Relaxed structures from a DFT study of these cases:
- the etch step (*Si)2SiCl2 + H(g) → (*Si)SiHCl2 + *Si• (H• breaking the Si-Si back bond; once the site has reacted with 1 Cl2) on Si0.5Ge0.5(100)-(2×1), with one Cl on each dimer atom
- the etch step H(g) → H (on the site's neighbour Si), with none of the surface's bonds parted (the first reaction of H• near the Si-Si back bond of (*Si)2SiCl2; once the site has reacted with 1 Cl2) on Si0.5Ge0.5(100)-(2×1), with one Cl on each dimer atom

They can include metastable forms, forms that only their symmetry keeps from distorting, and reference structures, such as a clean host or a free molecule. Many lattices were held, and may come from another functional. Learned potentials proposed many of the starting structures, and made any amorphous part.

A slab (10 Cl, 28 Ge, 17 H and 28 Si atoms, net moment 1 μB), relaxed in r2SCAN+rVV10 with the first 32 atoms held:
83
Lattice="11.0667 0 0 0 11.0667 0 0 0 25" pbc="T T F"
H 3.596 0.844 6.008
H 9.13 0.837 6.005
H 4.705 1.918 6.013
H 10.255 1.961 6.027
H 0.814 3.578 6.035
H 6.37 3.603 6.013
H 1.926 4.693 6.019
H 7.489 4.716 6.039
H 9.122 6.337 6.039
H 3.593 6.367 6
H 4.722 7.495 6.027
H 10.248 7.492 6.04
H 0.82 9.111 6.042
H 6.348 9.117 6.04
H 1.931 10.231 6.012
H 7.464 10.232 6.009
Ge 2.767 0 6.954
Ge 8.3 0 6.954
Si 0 2.767 6.954
Ge 5.533 2.767 6.954
Ge 2.767 5.533 6.954
Si 8.3 5.533 6.954
Si 0 8.3 6.954
Si 5.533 8.3 6.954
Si 1.383 1.383 8.337
Ge 6.917 1.383 8.337
Si 4.15 4.15 8.337
Ge 9.683 4.15 8.337
Si 1.383 6.917 8.337
Si 6.917 6.917 8.337
Ge 4.15 9.683 8.337
Ge 9.683 9.683 8.337
Si 2.739 2.781 9.65
Si 0.044 5.525 9.698
Ge 5.549 5.527 9.716
Ge 2.759 8.286 9.746
Si 8.258 8.301 9.68
Si 5.525 11.053 9.743
Ge 11.062 0.047 9.756
Ge 8.336 2.74 9.789
Ge 9.66 6.919 11.009
Ge 4.074 1.379 11.059
Si 1.379 4.097 11.053
Si 6.945 4.164 11.072
Si 1.4 9.72 11.065
Si 9.707 1.382 11.23
Ge 4.188 6.927 11.207
Ge 6.915 9.661 11.165
Ge 5.566 2.759 12.392
Si 8.254 5.575 12.386
Ge 0.021 8.342 12.39
Si 2.642 0.026 12.476
Si 0.043 2.787 12.512
Ge 2.785 5.399 12.502
Si 5.547 8.316 12.659
Ge 8.369 11.007 12.656
Ge 9.657 4.222 13.789
Ge 1.29 6.796 13.768
Si 4.084 9.818 13.833
Ge 4.256 4.092 13.949
Si 6.964 6.847 13.924
Si 1.29 1.376 13.954
Ge 6.844 1.377 13.961
Si 9.842 9.586 13.99
Ge 2.68 8.291 15.031
Ge 7.815 3.324 15.094
Si 10.594 5.959 15.126
Ge 8.864 7.711 15.143
Si 4.971 0.465 15.168
Ge 3.245 2.238 15.155
Si 6.093 5.043 15.184
Si 10.854 0.128 15.427
Cl 8.873 0.315 16.137
Cl 4.029 7.323 16.397
Cl 1.184 8.976 16.507
Cl 0.211 5.45 16.98
Cl 8.534 3.25 17.147
Cl 5.401 10.959 17.085
Cl 0.625 0.826 17.192
Cl 3.066 2.986 17.185
Cl 5.941 5.206 17.22
Cl 8.358 8.102 17.215
H 8.866 5.538 19.064

A slab (10 Cl, 28 Ge, 17 H and 28 Si atoms, net moment 1 μB), relaxed in r2SCAN+rVV10 with the first 32 atoms held:
83
Lattice="11.0667 0 0 0 11.0667 0 0 0 25" pbc="T T F"
H 3.596 0.844 6.008
H 9.13 0.837 6.005
H 4.705 1.918 6.013
H 10.255 1.961 6.027
H 0.814 3.578 6.035
H 6.37 3.603 6.013
H 1.926 4.693 6.019
H 7.489 4.716 6.039
H 9.122 6.337 6.039
H 3.593 6.367 6
H 4.722 7.495 6.027
H 10.248 7.492 6.04
H 0.82 9.111 6.042
H 6.348 9.117 6.04
H 1.931 10.231 6.012
H 7.464 10.232 6.009
Ge 2.767 0 6.954
Ge 8.3 0 6.954
Si 0 2.767 6.954
Ge 5.533 2.767 6.954
Ge 2.767 5.533 6.954
Si 8.3 5.533 6.954
Si 0 8.3 6.954
Si 5.533 8.3 6.954
Si 1.383 1.383 8.337
Ge 6.917 1.383 8.337
Si 4.15 4.15 8.337
Ge 9.683 4.15 8.337
Si 1.383 6.917 8.337
Si 6.917 6.917 8.337
Ge 4.15 9.683 8.337
Ge 9.683 9.683 8.337
Si 2.731 2.789 9.662
Si 0.033 5.535 9.689
Ge 5.534 5.54 9.727
Ge 2.757 8.283 9.733
Si 8.28 8.29 9.708
Si 5.541 11.043 9.709
Ge 11.059 0.043 9.768
Ge 8.321 2.753 9.781
Ge 4.108 1.358 11.008
Si 1.343 4.127 11.053
Si 6.944 4.181 11.076
Ge 9.7 6.909 11.068
Si 1.403 9.693 11.064
Si 9.689 1.401 11.218
Ge 4.168 6.947 11.22
Ge 6.891 9.659 11.154
Ge 5.565 2.74 12.359
Si 8.25 5.573 12.421
Si 2.721 11.043 12.407
Si 11.063 2.824 12.505
Ge 2.717 5.453 12.513
Ge 0.108 8.309 12.479
Ge 8.318 11.043 12.621
Si 5.526 8.339 12.673
Si 1.397 1.392 13.732
Ge 4.204 4.088 13.842
Ge 9.633 4.244 13.875
Si 6.931 6.863 13.933
Si 9.771 9.606 13.893
Si 4.087 9.839 13.913
Ge 6.84 1.417 13.981
Ge 1.422 6.857 14.026
Si 0.036 0.049 15.066
Ge 3.198 2.25 15.077
Si 5.962 5.049 15.111
Ge 8.842 7.768 15.133
Si 4.963 0.545 15.182
Ge 7.719 3.374 15.163
Si 10.569 6.002 15.205
Ge 3.079 8.182 15.399
Cl 5.251 8.052 16.065
Cl 9.862 1.17 16.227
Cl 1.287 10.269 16.464
Cl 5.288 5.097 17.045
Cl 2.468 2.745 17.057
Cl 10.853 5.39 17.128
Cl 5.37 0.195 17.152
Cl 8.427 8.369 17.178
Cl 7.973 3.223 17.323
Cl 2.446 7.623 17.415
H 10.871 2.766 18.689

A slab (10 Cl, 28 Ge, 17 H and 28 Si atoms, net moment 1 μB), relaxed in r2SCAN+rVV10 with the first 32 atoms held:
83
Lattice="11.0667 0 0 0 11.0667 0 0 0 25" pbc="T T F"
H 3.596 0.844 6.008
H 9.13 0.837 6.005
H 4.705 1.918 6.013
H 10.255 1.961 6.027
H 0.814 3.578 6.035
H 6.37 3.603 6.013
H 1.926 4.693 6.019
H 7.489 4.716 6.039
H 9.122 6.337 6.039
H 3.593 6.367 6
H 4.722 7.495 6.027
H 10.248 7.492 6.04
H 0.82 9.111 6.042
H 6.348 9.117 6.04
H 1.931 10.231 6.012
H 7.464 10.232 6.009
Ge 2.767 0 6.954
Ge 8.3 0 6.954
Si 0 2.767 6.954
Ge 5.533 2.767 6.954
Ge 2.767 5.533 6.954
Si 8.3 5.533 6.954
Si 0 8.3 6.954
Si 5.533 8.3 6.954
Si 1.383 1.383 8.337
Ge 6.917 1.383 8.337
Si 4.15 4.15 8.337
Ge 9.683 4.15 8.337
Si 1.383 6.917 8.337
Si 6.917 6.917 8.337
Ge 4.15 9.683 8.337
Ge 9.683 9.683 8.337
Si 2.737 2.785 9.659
Si 0.038 5.533 9.681
Ge 5.53 5.54 9.721
Si 8.277 8.294 9.702
Si 5.529 11.046 9.726
Ge 0.004 0.032 9.759
Ge 8.319 2.75 9.774
Ge 2.754 8.297 9.754
Ge 4.087 1.363 11.046
Si 1.354 4.122 11.036
Ge 9.706 6.914 11.047
Si 6.942 4.18 11.064
Si 1.422 9.738 11.111
Si 9.689 1.376 11.184
Ge 4.168 6.937 11.224
Ge 6.888 9.653 11.159
Ge 5.591 2.73 12.364
Si 11.039 2.821 12.435
Si 8.24 5.589 12.39
Si 2.682 0.056 12.512
Ge 2.736 5.418 12.516
Ge 0.129 8.289 12.46
Ge 8.357 11.01 12.613
Si 5.517 8.336 12.676
Ge 9.638 4.247 13.794
Ge 4.237 4.067 13.861
Si 6.936 6.857 13.92
Si 9.8 9.551 13.892
Si 4.077 9.845 13.928
Ge 6.9 1.398 13.96
Si 1.233 1.623 14.018
Ge 1.438 6.836 14
Si 11.02 0.015 15.144
H 0.835 2.681 15.08
Ge 7.772 3.367 15.132
Si 6.007 5.035 15.11
Ge 8.859 7.716 15.132
Si 5.087 0.469 15.199
Ge 3.374 2.196 15.161
Si 10.595 5.956 15.163
Ge 3.062 8.173 15.386
Cl 5.206 8 16.076
Cl 9.576 0.792 16.36
Cl 1.355 10.421 16.504
Cl 5.394 5.084 17.063
Cl 10.952 5.278 17.05
Cl 5.56 0.106 17.151
Cl 2.809 2.693 17.193
Cl 8.438 8.251 17.192
Cl 8.098 3.275 17.282
Cl 2.355 7.667 17.388

A slab (10 Cl, 28 Ge, 17 H and 28 Si atoms, net moment 1 μB), relaxed in r2SCAN+rVV10 with the first 32 atoms held:
83
Lattice="11.0667 0 0 0 11.0667 0 0 0 25" pbc="T T F"
H 3.596 0.844 6.008
H 9.13 0.837 6.005
H 4.705 1.918 6.013
H 10.255 1.961 6.027
H 0.814 3.578 6.035
H 6.37 3.603 6.013
H 1.926 4.693 6.019
H 7.489 4.716 6.039
H 9.122 6.337 6.039
H 3.593 6.367 6
H 4.722 7.495 6.027
H 10.248 7.492 6.04
H 0.82 9.111 6.042
H 6.348 9.117 6.04
H 1.931 10.231 6.012
H 7.464 10.232 6.009
Ge 2.767 0 6.954
Ge 8.3 0 6.954
Si 0 2.767 6.954
Ge 5.533 2.767 6.954
Ge 2.767 5.533 6.954
Si 8.3 5.533 6.954
Si 0 8.3 6.954
Si 5.533 8.3 6.954
Si 1.383 1.383 8.337
Ge 6.917 1.383 8.337
Si 4.15 4.15 8.337
Ge 9.683 4.15 8.337
Si 1.383 6.917 8.337
Si 6.917 6.917 8.337
Ge 4.15 9.683 8.337
Ge 9.683 9.683 8.337
Si 2.73 2.79 9.661
Si 0.031 5.537 9.689
Ge 5.535 5.539 9.727
Ge 2.758 8.282 9.734
Si 8.28 8.29 9.708
Si 5.542 11.043 9.71
Ge 11.059 0.043 9.768
Ge 8.319 2.754 9.782
Ge 4.109 1.36 11.006
Si 1.342 4.127 11.051
Si 6.944 4.182 11.079
Ge 9.7 6.911 11.07
Si 1.405 9.695 11.063
Si 9.688 1.401 11.218
Ge 4.171 6.946 11.22
Ge 6.891 9.658 11.155
Ge 5.565 2.739 12.36
Si 8.248 5.577 12.423
Si 2.721 11.047 12.405
Si 11.06 2.826 12.503
Ge 2.718 5.451 12.509
Ge 0.114 8.308 12.478
Ge 8.32 11.041 12.623
Si 5.526 8.341 12.676
Si 1.395 1.396 13.73
Ge 4.205 4.089 13.841
Ge 9.633 4.247 13.874
Si 6.932 6.868 13.939
Si 9.778 9.602 13.893
Si 4.086 9.842 13.912
Ge 6.84 1.415 13.982
Ge 1.427 6.853 14.023
Si 0.04 0.05 15.065
Ge 3.199 2.251 15.073
Si 5.961 5.051 15.112
Ge 8.849 7.768 15.141
Si 4.961 0.545 15.183
Ge 7.718 3.377 15.162
Si 10.574 5.999 15.206
Ge 3.081 8.182 15.396
Cl 5.248 8.059 16.077
Cl 9.843 1.163 16.208
Cl 1.3 10.298 16.471
Cl 5.284 5.099 17.047
Cl 2.469 2.75 17.053
Cl 10.861 5.372 17.123
Cl 5.36 0.202 17.157
Cl 8.453 8.39 17.184
Cl 7.969 3.22 17.323
Cl 2.429 7.629 17.407
H 10.79 2.4 18.754

A slab (10 Cl, 28 Ge, 17 H and 28 Si atoms, net moment 1 μB), relaxed in r2SCAN+rVV10 with the first 32 atoms held:
83
Lattice="11.0667 0 0 0 11.0667 0 0 0 25" pbc="T T F"
H 3.596 0.844 6.008
H 9.13 0.837 6.005
H 4.705 1.918 6.013
H 10.255 1.961 6.027
H 0.814 3.578 6.035
H 6.37 3.603 6.013
H 1.926 4.693 6.019
H 7.489 4.716 6.039
H 9.122 6.337 6.039
H 3.593 6.367 6
H 4.722 7.495 6.027
H 10.248 7.492 6.04
H 0.82 9.111 6.042
H 6.348 9.117 6.04
H 1.931 10.231 6.012
H 7.464 10.232 6.009
Ge 2.767 0 6.954
Ge 8.3 0 6.954
Si 0 2.767 6.954
Ge 5.533 2.767 6.954
Ge 2.767 5.533 6.954
Si 8.3 5.533 6.954
Si 0 8.3 6.954
Si 5.533 8.3 6.954
Si 1.383 1.383 8.337
Ge 6.917 1.383 8.337
Si 4.15 4.15 8.337
Ge 9.683 4.15 8.337
Si 1.383 6.917 8.337
Si 6.917 6.917 8.337
Ge 4.15 9.683 8.337
Ge 9.683 9.683 8.337
Si 2.721 2.807 9.661
Ge 5.538 5.524 9.718
Si 0.035 5.554 9.72
Ge 2.738 8.277 9.745
Si 8.283 8.289 9.682
Si 5.555 11.045 9.704
Ge 11.062 0.043 9.765
Ge 8.336 2.726 9.782
Ge 4.119 1.382 10.974
Si 1.351 4.133 11.093
Si 6.942 4.148 11.056
Ge 9.675 6.955 11.089
Si 1.388 9.704 11.082
Ge 6.933 9.653 11.125
Si 9.708 1.384 11.238
Ge 4.148 6.908 11.205
Ge 5.518 2.781 12.37
Si 8.269 5.51 12.387
Si 2.772 11.045 12.359
Si 0.049 2.769 12.534
Ge 0.001 8.429 12.538
Ge 2.706 5.469 12.592
Si 5.582 8.275 12.571
Ge 8.326 11.025 12.639
Si 1.453 1.312 13.738
Si 4.201 9.775 13.738
Si 6.9 6.759 13.838
Ge 6.814 1.399 13.911
Ge 9.659 4.197 13.869
Ge 4.179 4.069 13.959
Ge 1.263 6.917 13.964
Si 9.684 9.671 14.109
Si 5 0.429 15.12
Ge 3.235 2.133 15.105
Ge 7.747 3.292 15.118
Ge 8.69 7.692 15.084
Ge 2.743 8.484 15.085
Si 6.014 5.008 15.162
Si 10.494 6.011 15.198
H 8.257 0.238 16.114
Cl 10.763 1.641 16.053
Si 9.693 10.946 16.115
Cl 1.74 10.019 16.265
Cl 3.872 7.449 16.589
Cl 5.439 10.925 17.033
Cl 10.941 5.52 17.131
Cl 7.81 7.977 17.056
Cl 2.755 2.655 17.156
Cl 8.046 2.861 17.233
Cl 5.727 5.145 17.181
Cl 10.089 10.158 17.943

A slab (10 Cl, 28 Ge, 17 H and 28 Si atoms, net moment 1 μB), relaxed in r2SCAN+rVV10 with the first 32 atoms held:
83
Lattice="11.0667 0 0 0 11.0667 0 0 0 25" pbc="T T F"
H 3.596 0.844 6.008
H 9.13 0.837 6.005
H 4.705 1.918 6.013
H 10.255 1.961 6.027
H 0.814 3.578 6.035
H 6.37 3.603 6.013
H 1.926 4.693 6.019
H 7.489 4.716 6.039
H 9.122 6.337 6.039
H 3.593 6.367 6
H 4.722 7.495 6.027
H 10.248 7.492 6.04
H 0.82 9.111 6.042
H 6.348 9.117 6.04
H 1.931 10.231 6.012
H 7.464 10.232 6.009
Ge 2.767 0 6.954
Ge 8.3 0 6.954
Si 0 2.767 6.954
Ge 5.533 2.767 6.954
Ge 2.767 5.533 6.954
Si 8.3 5.533 6.954
Si 0 8.3 6.954
Si 5.533 8.3 6.954
Si 1.383 1.383 8.337
Ge 6.917 1.383 8.337
Si 4.15 4.15 8.337
Ge 9.683 4.15 8.337
Si 1.383 6.917 8.337
Si 6.917 6.917 8.337
Ge 4.15 9.683 8.337
Ge 9.683 9.683 8.337
Si 2.728 2.803 9.657
Si 0.034 5.549 9.717
Ge 5.546 5.52 9.72
Ge 2.744 8.28 9.741
Si 8.281 8.292 9.684
Si 5.554 11.042 9.712
Ge 11.052 0.046 9.761
Ge 8.33 2.73 9.785
Ge 4.128 1.391 10.985
Si 1.359 4.126 11.08
Si 6.945 4.149 11.074
Ge 9.673 6.952 11.08
Si 1.387 9.71 11.064
Ge 6.938 9.657 11.138
Si 9.685 1.372 11.239
Ge 4.171 6.923 11.197
Si 2.752 11.06 12.349
Ge 5.551 2.756 12.4
Si 8.268 5.528 12.4
Si 0.035 2.76 12.508
Ge 2.733 5.469 12.549
Ge 0.009 8.422 12.508
Si 5.593 8.286 12.594
Ge 8.307 11.029 12.682
Si 1.423 1.322 13.73
Si 4.188 9.806 13.723
Ge 9.672 4.185 13.837
Ge 4.2 4.091 13.923
Si 6.91 6.77 13.89
Ge 1.292 6.903 13.902
Ge 6.807 1.387 14.018
Si 9.694 9.635 14.083
Ge 2.777 8.446 15.036
Ge 3.19 2.201 15.064
Ge 7.794 3.321 15.139
Ge 8.767 7.626 15.113
Si 4.897 0.465 15.15
Si 6.02 4.995 15.176
Si 10.571 5.964 15.15
Si 9.982 10.635 16.196
Cl 1.791 9.88 16.347
Cl 10.892 1.394 16.38
Cl 4.039 7.419 16.441
Cl 8.007 10.98 16.629
Cl 2.731 2.793 17.1
Cl 0.077 5.508 17.056
Cl 4.989 11.002 17.125
Cl 8.326 3.18 17.237
Cl 5.687 5.053 17.196
Cl 8.179 7.706 17.214
H 10.409 9.738 17.272

A slab (10 Cl, 28 Ge, 17 H and 28 Si atoms, net moment 1 μB), relaxed in r2SCAN+rVV10 with the first 32 atoms held:
83
Lattice="11.0667 0 0 0 11.0667 0 0 0 25" pbc="T T F"
H 3.596 0.844 6.008
H 9.13 0.837 6.005
H 4.705 1.918 6.013
H 10.255 1.961 6.027
H 0.814 3.578 6.035
H 6.37 3.603 6.013
H 1.926 4.693 6.019
H 7.489 4.716 6.039
H 9.122 6.337 6.039
H 3.593 6.367 6
H 4.722 7.495 6.027
H 10.248 7.492 6.04
H 0.82 9.111 6.042
H 6.348 9.117 6.04
H 1.931 10.231 6.012
H 7.464 10.232 6.009
Ge 2.767 0 6.954
Ge 8.3 0 6.954
Si 0 2.767 6.954
Ge 5.533 2.767 6.954
Ge 2.767 5.533 6.954
Si 8.3 5.533 6.954
Si 0 8.3 6.954
Si 5.533 8.3 6.954
Si 1.383 1.383 8.337
Ge 6.917 1.383 8.337
Si 4.15 4.15 8.337
Ge 9.683 4.15 8.337
Si 1.383 6.917 8.337
Si 6.917 6.917 8.337
Ge 4.15 9.683 8.337
Ge 9.683 9.683 8.337
Si 2.733 2.79 9.646
Si 0.033 5.548 9.712
Ge 5.549 5.521 9.72
Ge 2.754 8.279 9.746
Si 8.265 8.301 9.685
Si 5.544 11.043 9.718
Ge 11.053 0.046 9.758
Ge 8.334 2.733 9.793
Ge 4.12 1.392 11
Si 1.364 4.104 11.051
Si 6.949 4.161 11.079
Ge 9.673 6.964 11.058
Si 1.398 9.72 11.059
Si 9.685 1.359 11.243
Ge 4.184 6.919 11.207
Ge 6.899 9.643 11.156
Si 2.728 0.011 12.383
Ge 5.561 2.751 12.401
Si 8.26 5.574 12.389
Si 0.036 2.766 12.498
Ge 2.757 5.417 12.506
Ge 0.036 8.408 12.479
Si 5.553 8.294 12.66
Ge 8.314 10.982 12.666
Si 1.425 1.363 13.779
Ge 9.661 4.21 13.782
Ge 1.314 6.831 13.824
Si 4.094 9.804 13.802
Ge 4.232 4.097 13.934
Si 6.957 6.818 13.935
Ge 6.808 1.355 13.997
Si 9.77 9.629 14.079
H 9.729 1.548 14.83
Ge 3.225 2.218 15.114
Ge 7.803 3.312 15.074
Si 10.609 5.937 15.12
Ge 2.704 8.338 15.08
Si 4.91 0.449 15.175
Si 6.067 5.011 15.188
Ge 8.86 7.653 15.171
Si 9.982 0.33 15.632
Cl 4.167 7.359 16.333
Cl 1.342 9.103 16.581
Cl 8.24 10.935 16.627
Cl 0.18 5.412 16.984
Cl 0.225 0.899 17.074
Cl 2.864 2.867 17.149
Cl 8.517 3.121 17.118
Cl 5.057 10.929 17.131
Cl 5.834 5.046 17.224
Cl 8.358 7.722 17.282
